Calculated properties

Formula; Space group; Theory; Density of states within about 0.4 eV of the Fermi level [states/eV per atom]
monoclinic Cu2Ag3PdSn2; Pm, monoclinic; GAM; 0.316
orthorhombic Sr2AgGa3Ge4; C222, orthorhombic; DFT (r2SCAN); 0.283